compound, system, method, remark, result
the gas-phase reaction Hf(MeCp)2(CH3)2 + Si(OH)(CH3)(OSiH3)2 → Hf(OSi(CH3)(OSiH3)2)(MeCp)(CH3)2 + MeCpH, second reactant: a molecular model of a silanol beside a methyl; surface modeled: a low-k organosilicate; MeCpH: 1-methylcyclopentadiene, transition-state theory with Eckart tunneling on PW6B95-D3(BJ)//ωB97X-D3(BJ), "not checked against measurements; part of the path wasn't followed, so the barrier may be higher", "log10 of the rate constant in cm³ molecule⁻¹ s⁻¹ (100 °C, high-pressure limit) -24.5; log10 of the rate constant in cm³ molecule⁻¹ s⁻¹ (200 °C, high-pressure limit) -23.1; log10 of the rate constant in cm³ molecule⁻¹ s⁻¹ (300 °C, high-pressure limit) -22.1; log10 of the rate constant in cm³ molecule⁻¹ s⁻¹ (400 °C, high-pressure limit) -21.4"
gas-phase silylation reaction IrCl3 + SiH2Cl2 → Ir(SiHCl2)Cl2 + HCl, -, transition-state theory with Eckart tunneling on r2SCAN-D4//ωB97X-D3(BJ), "not checked against measurements; overstated, as the saddle lies below the reactants; strong spin-orbit coupling is left out", "log10 of the rate constant in cm³ molecule⁻¹ s⁻¹ (100 °C, high-pressure limit) -9.6; log10 of the rate constant in cm³ molecule⁻¹ s⁻¹ (200 °C, high-pressure limit) -9.5; log10 of the rate constant in cm³ molecule⁻¹ s⁻¹ (300 °C, high-pressure limit) -9.5; log10 of the rate constant in cm³ molecule⁻¹ s⁻¹ (400 °C, high-pressure limit) -9.6"
homogeneous gas-phase protolytic reaction between WO2(NH2)Cl and NH3 producing WO2(NH2)2 and HCl, -, transition-state theory with Eckart tunneling on CCSD(T)//ωB97X-D3(BJ), "the same calculation in ωB97M-V missed its lab check on rates; its basis overbinds saddles with such heavy atoms, so the barrier is probably too low", "log10 of the rate constant in cm³ molecule⁻¹ s⁻¹ (100 °C, high-pressure limit) -21.8; log10 of the rate constant in cm³ molecule⁻¹ s⁻¹ (200 °C, high-pressure limit) -20.0; log10 of the rate constant in cm³ molecule⁻¹ s⁻¹ (300 °C, high-pressure limit) -18.8; log10 of the rate constant in cm³ molecule⁻¹ s⁻¹ (400 °C, high-pressure limit) -18.0"
the gas-phase ligand exchange TiCpCl3 + AlCl3 → TiCl4 + AlCpCl2, -, transition-state theory with Eckart tunneling on ωB97M-V//ωB97X-D3(BJ), not checked against measurements, "log10 of the rate constant in cm³ molecule⁻¹ s⁻¹ (100 °C, high-pressure limit) -29.4; log10 of the rate constant in cm³ molecule⁻¹ s⁻¹ (200 °C, high-pressure limit) -26.6; log10 of the rate constant in cm³ molecule⁻¹ s⁻¹ (300 °C, high-pressure limit) -24.7; log10 of the rate constant in cm³ molecule⁻¹ s⁻¹ (400 °C, high-pressure limit) -23.4"
bimolecular oxidative-addition reaction between MoBr4(g) and CH4(g) producing MoH(CH3)Br4(g), -, transition-state theory with Eckart tunneling on ωB97M-V//ωB97X-D3(BJ), "this method missed its lab check on rates; needs a change of spin, so may be far slower; may be far slower at low pressure", "log10 of the rate constant in cm³ molecule⁻¹ s⁻¹ (100 °C, singlet path, high-pressure limit) -45.0; log10 of the rate constant in cm³ molecule⁻¹ s⁻¹ (200 °C, singlet path, high-pressure limit) -38.1; log10 of the rate constant in cm³ molecule⁻¹ s⁻¹ (300 °C, singlet path, high-pressure limit) -33.6; log10 of the rate constant in cm³ molecule⁻¹ s⁻¹ (400 °C, singlet path, high-pressure limit) -30.4"
gas-phase insertion Pt(CH3)3Cp + SiF2 → Pt(SiF2CH3)(CH3)2Cp, -, transition-state theory with Eckart tunneling on r2SCAN-D4//ωB97X-D3(BJ), the same calculation in ωB97M-V missed its lab check on rates; spin-contaminated; may be far slower at low pressure, "log10 of the rate constant in cm³ molecule⁻¹ s⁻¹ (100 °C, high-pressure limit) -19.8; log10 of the rate constant in cm³ molecule⁻¹ s⁻¹ (200 °C, high-pressure limit) -18.8; log10 of the rate constant in cm³ molecule⁻¹ s⁻¹ (300 °C, high-pressure limit) -18.1; log10 of the rate constant in cm³ molecule⁻¹ s⁻¹ (400 °C, high-pressure limit) -17.5"
gas-phase addition MoO2(acac)2 + SiH2Cl2 → MoO(SiH2ClO)(acac)2Cl, acac: acetylacetonate, transition-state theory with Eckart tunneling on PW6B95-D3(BJ)//ωB97X-D3(BJ), "not checked against measurements; part of the path wasn't followed, so the barrier may be higher; may be far slower at low pressure", "log10 of the rate constant in cm³ molecule⁻¹ s⁻¹ (100 °C, high-pressure limit) -22.6; log10 of the rate constant in cm³ molecule⁻¹ s⁻¹ (200 °C, high-pressure limit) -21.3; log10 of the rate constant in cm³ molecule⁻¹ s⁻¹ (300 °C, high-pressure limit) -20.4; log10 of the rate constant in cm³ molecule⁻¹ s⁻¹ (400 °C, high-pressure limit) -19.7"
gas-phase ligand-exchange reaction MoOF4 + SiCl4 → MoOClF3 + SiCl3F, -, transition-state theory with Eckart tunneling on PBE0-D3(BJ)//ωB97X-D3(BJ), "not checked against measurements; part of the path wasn't followed, so the barrier may be higher", "log10 of the rate constant in cm³ molecule⁻¹ s⁻¹ (100 °C, high-pressure limit) -25.7; log10 of the rate constant in cm³ molecule⁻¹ s⁻¹ (200 °C, high-pressure limit) -23.4; log10 of the rate constant in cm³ molecule⁻¹ s⁻¹ (300 °C, high-pressure limit) -21.9; log10 of the rate constant in cm³ molecule⁻¹ s⁻¹ (400 °C, high-pressure limit) -20.8"
homogeneous gas-phase protolytic reaction between BBr3 and HN(CH3)2 producing BBr2N(CH3)2 and HBr, -, transition-state theory with Eckart tunneling on PW6B95-D3(BJ)//ωB97X-D3(BJ), "the same calculation in ωB97M-V missed its lab check on rates; overstated, as the saddle lies below the reactants", "log10 of the rate constant in cm³ molecule⁻¹ s⁻¹ (100 °C, high-pressure limit) -12.3; log10 of the rate constant in cm³ molecule⁻¹ s⁻¹ (200 °C, high-pressure limit) -12.9; log10 of the rate constant in cm³ molecule⁻¹ s⁻¹ (300 °C, high-pressure limit) -13.2; log10 of the rate constant in cm³ molecule⁻¹ s⁻¹ (400 °C, high-pressure limit) -13.4"
gas-phase reaction Ru(C2H5)Cp(CO)2 + Si(NH2)4 → Ru(C2H5)(NH2)(CO)2 + Si(NH2)3(cyclo[CHCHCHCHCH]), second reactant: a molecular model of an amino group; surface modeled: silicon nitride, transition-state theory with Eckart tunneling on PBE0-D3(BJ)//ωB97X-D3(BJ), "not checked against measurements; in ωB97M-V at 300 °C it's limited by the products' separation, so only an upper bound; another of the model's groups binds in the highest saddle, which may lie too low", "log10 of the rate constant in cm³ molecule⁻¹ s⁻¹ (100 °C, high-pressure limit) -41.1; log10 of the rate constant in cm³ molecule⁻¹ s⁻¹ (200 °C, high-pressure limit) -33.9; log10 of the rate constant in cm³ molecule⁻¹ s⁻¹ (300 °C, high-pressure limit) -30.0; log10 of the rate constant in cm³ molecule⁻¹ s⁻¹ (400 °C, high-pressure limit) -27.9"
gas-phase abstraction Ni(Me-amd)2 + CH3 → Ni(CH3NC(CH3)NCH2)(Me-amd) + CH4, "Me-amd: N,N'-dimethylacetamidinate", transition-state theory with Eckart tunneling on PW6B95-D3(BJ)//ωB97X-D3(BJ), not checked against measurements, "log10 of the rate constant in cm³ molecule⁻¹ s⁻¹ (100 °C, high-pressure limit) -14.8; log10 of the rate constant in cm³ molecule⁻¹ s⁻¹ (200 °C, high-pressure limit) -14.4; log10 of the rate constant in cm³ molecule⁻¹ s⁻¹ (300 °C, high-pressure limit) -14.1; log10 of the rate constant in cm³ molecule⁻¹ s⁻¹ (400 °C, high-pressure limit) -13.9"
gas-phase protolysis of SiF(CH3)2(N(CH3)2) with HF to SiF2(CH3)(N(CH3)2) + CH4, -, transition-state theory with Eckart tunneling on r2SCAN-D4//ωB97X-D3(BJ), the same calculation in ωB97M-V missed its lab check on rates, "log10 of the rate constant in cm³ molecule⁻¹ s⁻¹ (100 °C, high-pressure limit) -27.8; log10 of the rate constant in cm³ molecule⁻¹ s⁻¹ (200 °C, high-pressure limit) -24.8; log10 of the rate constant in cm³ molecule⁻¹ s⁻¹ (300 °C, high-pressure limit) -22.8; log10 of the rate constant in cm³ molecule⁻¹ s⁻¹ (400 °C, high-pressure limit) -21.4"
gas-phase protolysis MoH2(EtCp)2 + HCl → MoH(EtCp)2Cl + H2, -, transition-state theory with Eckart tunneling on ωB97M-V//ωB97X-D3(BJ), this method missed its lab check on rates, "log10 of the rate constant in cm³ molecule⁻¹ s⁻¹ (100 °C, high-pressure limit) -28.2; log10 of the rate constant in cm³ molecule⁻¹ s⁻¹ (200 °C, high-pressure limit) -25.0; log10 of the rate constant in cm³ molecule⁻¹ s⁻¹ (300 °C, high-pressure limit) -22.9; log10 of the rate constant in cm³ molecule⁻¹ s⁻¹ (400 °C, high-pressure limit) -21.4"
the gas-phase oxidative addition Rh(EtCp) + CH4 → RhH(EtCp)(CH3), -, transition-state theory with Eckart tunneling on r2SCAN-D4//ωB97X-D3(BJ), "the same calculation in ωB97M-V missed its lab check on rates; needs a change of spin, so may be far slower; may be far slower at low pressure; a path in another spin may be far faster", "log10 of the rate constant in cm³ molecule⁻¹ s⁻¹ (100 °C, singlet path, high-pressure limit) -10.7; log10 of the rate constant in cm³ molecule⁻¹ s⁻¹ (200 °C, singlet path, high-pressure limit) -11.3; log10 of the rate constant in cm³ molecule⁻¹ s⁻¹ (300 °C, singlet path, high-pressure limit) -11.6; log10 of the rate constant in cm³ molecule⁻¹ s⁻¹ (400 °C, singlet path, high-pressure limit) -11.9"
gas-phase silylation reaction Ta(CH3O)5 + Si2H6 → Ta(CH3O)4(SiH3) + SiH3OCH3, -, transition-state theory with Eckart tunneling on PW6B95-D3(BJ)//ωB97X-D3(BJ), not checked against measurements, "log10 of the rate constant in cm³ molecule⁻¹ s⁻¹ (100 °C, high-pressure limit) -25.7; log10 of the rate constant in cm³ molecule⁻¹ s⁻¹ (200 °C, high-pressure limit) -23.6; log10 of the rate constant in cm³ molecule⁻¹ s⁻¹ (300 °C, high-pressure limit) -22.2; log10 of the rate constant in cm³ molecule⁻¹ s⁻¹ (400 °C, high-pressure limit) -21.2"
gas-phase protolysis MoH2(EtCp)2 + HCl → MoH2(EtCp)Cl + EtCpH, EtCpH: 1-ethylcyclopentadiene, transition-state theory with Eckart tunneling on PBE0-D3(BJ)//ωB97X-D3(BJ), the same calculation in ωB97M-V missed its lab check on rates, "log10 of the rate constant in cm³ molecule⁻¹ s⁻¹ (100 °C, high-pressure limit) -27.5; log10 of the rate constant in cm³ molecule⁻¹ s⁻¹ (200 °C, high-pressure limit) -24.6; log10 of the rate constant in cm³ molecule⁻¹ s⁻¹ (300 °C, high-pressure limit) -22.7; log10 of the rate constant in cm³ molecule⁻¹ s⁻¹ (400 °C, high-pressure limit) -21.4"
homogeneous gas-phase protolytic reaction between GaHF2 and H2 producing GaH2F and HF, -, transition-state theory with Eckart tunneling on CCSD(T)//ωB97X-D3(BJ), "the same calculation in ωB97M-V missed its lab check on rates; its basis overbinds saddles with such heavy atoms, so the barrier is probably too low", "log10 of the rate constant in cm³ molecule⁻¹ s⁻¹ (100 °C, high-pressure limit) -27.0; log10 of the rate constant in cm³ molecule⁻¹ s⁻¹ (200 °C, high-pressure limit) -23.7; log10 of the rate constant in cm³ molecule⁻¹ s⁻¹ (300 °C, high-pressure limit) -21.6; log10 of the rate constant in cm³ molecule⁻¹ s⁻¹ (400 °C, high-pressure limit) -20.1"
the gas-phase ligand exchange MoHCp(CO)3 + Zn(C2H5)2 → Mo(C2H5)Cp(CO)3 + ZnH(C2H5), -, transition-state theory with Eckart tunneling on ωB97M-V//ωB97X-D3(BJ), not checked against measurements; a lower saddle may exist, "log10 of the rate constant in cm³ molecule⁻¹ s⁻¹ (100 °C, high-pressure limit) -43.2; log10 of the rate constant in cm³ molecule⁻¹ s⁻¹ (200 °C, high-pressure limit) -37.4; log10 of the rate constant in cm³ molecule⁻¹ s⁻¹ (300 °C, high-pressure limit) -33.7; log10 of the rate constant in cm³ molecule⁻¹ s⁻¹ (400 °C, high-pressure limit) -31.0"
gas-phase silylation reaction MoBr4 + SiHCl3 → Mo(SiCl3)Br3 + HBr, -, transition-state theory with Eckart tunneling on PBE0-D3(BJ)//ωB97X-D3(BJ) (ωB97X-V for some structures), not checked against measurements, "log10 of the rate constant in cm³ molecule⁻¹ s⁻¹ (100 °C, high-pressure limit) -31.5; log10 of the rate constant in cm³ molecule⁻¹ s⁻¹ (200 °C, high-pressure limit) -27.9; log10 of the rate constant in cm³ molecule⁻¹ s⁻¹ (300 °C, high-pressure limit) -25.5; log10 of the rate constant in cm³ molecule⁻¹ s⁻¹ (400 °C, high-pressure limit) -23.8"
gas-phase protolysis SiH(N(CH3)2)3 + CH3SH → SiH(N(CH3)2)2(SCH3) + HN(CH3)2, -, transition-state theory with Eckart tunneling on r2SCAN-D4//ωB97X-D3(BJ), "the same calculation in ωB97M-V missed its lab check on rates; part of the path wasn't followed, so the barrier may be higher", "log10 of the rate constant in cm³ molecule⁻¹ s⁻¹ (100 °C, high-pressure limit) -24.6; log10 of the rate constant in cm³ molecule⁻¹ s⁻¹ (200 °C, high-pressure limit) -22.7; log10 of the rate constant in cm³ molecule⁻¹ s⁻¹ (300 °C, high-pressure limit) -21.4; log10 of the rate constant in cm³ molecule⁻¹ s⁻¹ (400 °C, high-pressure limit) -20.4"
gas-phase ligand exchange MoHCp(CO)3 + AlCl3 → MoHCl(CO)3 + AlCpCl2, -, transition-state theory with Eckart tunneling on PW6B95-D3(BJ)//ωB97X-D3(BJ), "not checked against measurements; in ωB97M-V at 300 °C it's limited by the products' separation, so only an upper bound", "log10 of the rate constant in cm³ molecule⁻¹ s⁻¹ (100 °C, high-pressure limit) -32.5; log10 of the rate constant in cm³ molecule⁻¹ s⁻¹ (200 °C, high-pressure limit) -27.2; log10 of the rate constant in cm³ molecule⁻¹ s⁻¹ (300 °C, high-pressure limit) -23.7; log10 of the rate constant in cm³ molecule⁻¹ s⁻¹ (400 °C, high-pressure limit) -21.4"
gas-phase oxidative addition of H2S to Rh(acac) giving RhH(acac)(SH), acac: acetylacetonate, transition-state theory with Eckart tunneling on ωB97M-V//ωB97X-D3(BJ), "this method missed its lab check on rates; in ωB97M-V at 300 °C it's limited by collisions, so only an upper bound; a ground state's spin is unsure; needs a change of spin, so may be far slower; overstated, as the saddle lies below the reactants; may be far slower at low pressure", "log10 of the rate constant in cm³ molecule⁻¹ s⁻¹ (100 °C, singlet path, high-pressure limit) -9.4; log10 of the rate constant in cm³ molecule⁻¹ s⁻¹ (200 °C, singlet path, high-pressure limit) -9.3; log10 of the rate constant in cm³ molecule⁻¹ s⁻¹ (300 °C, singlet path, high-pressure limit) -9.3; log10 of the rate constant in cm³ molecule⁻¹ s⁻¹ (400 °C, singlet path, high-pressure limit) -9.3"
homogeneous gas-phase protolytic reaction between RuOClF3 and HCl producing RuOCl2F2 and HF, -, transition-state theory with Eckart tunneling on CCSD(T)//ωB97X-D3(BJ), "the same calculation in ωB97M-V missed its lab check on rates; its basis overbinds saddles with such heavy atoms, so the barrier is probably too low", "log10 of the rate constant in cm³ molecule⁻¹ s⁻¹ (100 °C, high-pressure limit) -18.2; log10 of the rate constant in cm³ molecule⁻¹ s⁻¹ (200 °C, high-pressure limit) -17.2; log10 of the rate constant in cm³ molecule⁻¹ s⁻¹ (300 °C, high-pressure limit) -16.5; log10 of the rate constant in cm³ molecule⁻¹ s⁻¹ (400 °C, high-pressure limit) -16.0"
insertion channel of the gas-phase SiF2 + WOF4 reaction leading to WO(SiF3)F3, -, transition-state theory with Eckart tunneling on PBE0-D3(BJ)//ωB97X-D3(BJ), "the same calculation in ωB97M-V missed its lab check on rates; overstated, as the saddle lies below the reactants; may be far slower at low pressure", "log10 of the rate constant in cm³ molecule⁻¹ s⁻¹ (100 °C, high-pressure limit) -13.3; log10 of the rate constant in cm³ molecule⁻¹ s⁻¹ (200 °C, high-pressure limit) -13.5; log10 of the rate constant in cm³ molecule⁻¹ s⁻¹ (300 °C, high-pressure limit) -13.6; log10 of the rate constant in cm³ molecule⁻¹ s⁻¹ (400 °C, high-pressure limit) -13.6"
homogeneous gas-phase protolytic reaction between SiH2ClN(CH3)2 and HCl producing SiHCl2N(CH3)2 and H2, -, transition-state theory with Eckart tunneling on PW6B95-D3(BJ)//ωB97X-D3(BJ), the same calculation in ωB97M-V missed its lab check on rates, "log10 of the rate constant in cm³ molecule⁻¹ s⁻¹ (100 °C, high-pressure limit) -30.3; log10 of the rate constant in cm³ molecule⁻¹ s⁻¹ (200 °C, high-pressure limit) -26.6; log10 of the rate constant in cm³ molecule⁻¹ s⁻¹ (300 °C, high-pressure limit) -24.2; log10 of the rate constant in cm³ molecule⁻¹ s⁻¹ (400 °C, high-pressure limit) -22.4"
gas-phase silylation reaction Al(CH3)2Cl + Si2Cl6 → Al(SiCl3)(CH3)2 + SiCl4, -, transition-state theory with Eckart tunneling on PW6B95-D3(BJ)//ωB97X-D3(BJ), not checked against measurements, "log10 of the rate constant in cm³ molecule⁻¹ s⁻¹ (100 °C, high-pressure limit) -33.6; log10 of the rate constant in cm³ molecule⁻¹ s⁻¹ (200 °C, high-pressure limit) -29.7; log10 of the rate constant in cm³ molecule⁻¹ s⁻¹ (300 °C, high-pressure limit) -27.2; log10 of the rate constant in cm³ molecule⁻¹ s⁻¹ (400 °C, high-pressure limit) -25.4"
gas-phase abstraction from MoO2F2 by SiCl3 to form MoO2F and SiCl3F, -, transition-state theory with Eckart tunneling on PBE0-D3(BJ)//ωB97X-D3(BJ), "not checked against measurements; overstated, as the saddle lies below the reactants", "log10 of the rate constant in cm³ molecule⁻¹ s⁻¹ (100 °C, high-pressure limit) -15.9; log10 of the rate constant in cm³ molecule⁻¹ s⁻¹ (200 °C, high-pressure limit) -15.8; log10 of the rate constant in cm³ molecule⁻¹ s⁻¹ (300 °C, high-pressure limit) -15.7; log10 of the rate constant in cm³ molecule⁻¹ s⁻¹ (400 °C, high-pressure limit) -15.6"
the gas-phase ligand exchange Pt(CH3)3Cp + AlCl3 → Pt(CH3)3Cl + AlCpCl2, -, transition-state theory with Eckart tunneling on ωB97M-V//ωB97X-D3(BJ), "not checked against measurements; in ωB97M-V at 300 °C it's limited by the products' separation, so only an upper bound; overstated, as the saddle lies below the reactants", "log10 of the rate constant in cm³ molecule⁻¹ s⁻¹ (100 °C, high-pressure limit) -22.0; log10 of the rate constant in cm³ molecule⁻¹ s⁻¹ (200 °C, high-pressure limit) -19.1; log10 of the rate constant in cm³ molecule⁻¹ s⁻¹ (300 °C, high-pressure limit) -17.1; log10 of the rate constant in cm³ molecule⁻¹ s⁻¹ (400 °C, high-pressure limit) -15.9"
homogeneous gas-phase protolytic reaction between WOF4 and CH3SH producing WO(CH3S)F3 and HF, -, transition-state theory with Eckart tunneling on r2SCAN-D4//ωB97X-D3(BJ), the same calculation in ωB97M-V missed its lab check on rates, "log10 of the rate constant in cm³ molecule⁻¹ s⁻¹ (100 °C, high-pressure limit) -18.7; log10 of the rate constant in cm³ molecule⁻¹ s⁻¹ (200 °C, high-pressure limit) -17.7; log10 of the rate constant in cm³ molecule⁻¹ s⁻¹ (300 °C, high-pressure limit) -17.1; log10 of the rate constant in cm³ molecule⁻¹ s⁻¹ (400 °C, high-pressure limit) -16.5"
the gas-phase protolysis Rh(hfac)(CO)2 + HCOOH → Rh(HCOO)(CO)2 + Hhfac, "Hhfac: hexafluoroacetylacetone (enol), hfac: hexafluoroacetylacetonate", transition-state theory with Eckart tunneling on r2SCAN-D4//ωB97X-D3(BJ), "the same calculation in ωB97M-V missed its lab check on rates; part of the path wasn't followed, so the barrier may be higher", "log10 of the rate constant in cm³ molecule⁻¹ s⁻¹ (100 °C, high-pressure limit) -16.1; log10 of the rate constant in cm³ molecule⁻¹ s⁻¹ (200 °C, high-pressure limit) -15.4; log10 of the rate constant in cm³ molecule⁻¹ s⁻¹ (300 °C, high-pressure limit) -15.1; log10 of the rate constant in cm³ molecule⁻¹ s⁻¹ (400 °C, high-pressure limit) -14.9"
homogeneous gas-phase protolytic reaction between WOCl4 and CH3SH producing WO(CH3S)Cl3 and HCl, -, transition-state theory with Eckart tunneling on PW6B95-D3(BJ)//ωB97X-D3(BJ), the same calculation in ωB97M-V missed its lab check on rates, "log10 of the rate constant in cm³ molecule⁻¹ s⁻¹ (100 °C, high-pressure limit) -16.8; log10 of the rate constant in cm³ molecule⁻¹ s⁻¹ (200 °C, high-pressure limit) -16.3; log10 of the rate constant in cm³ molecule⁻¹ s⁻¹ (300 °C, high-pressure limit) -16.0; log10 of the rate constant in cm³ molecule⁻¹ s⁻¹ (400 °C, high-pressure limit) -15.7"
the gas-phase ligand exchange WH2(O)F2 + SiH4 → WH3(O)F + SiH3F, -, transition-state theory with Eckart tunneling on CCSD(T)//ωB97X-D3(BJ) (ωB97X-V for some structures), "not checked against measurements; its basis overbinds saddles with such heavy atoms, so the barrier is probably too low", "log10 of the rate constant in cm³ molecule⁻¹ s⁻¹ (100 °C, high-pressure limit) -18.9; log10 of the rate constant in cm³ molecule⁻¹ s⁻¹ (200 °C, high-pressure limit) -17.8; log10 of the rate constant in cm³ molecule⁻¹ s⁻¹ (300 °C, high-pressure limit) -17.0; log10 of the rate constant in cm³ molecule⁻¹ s⁻¹ (400 °C, high-pressure limit) -16.4"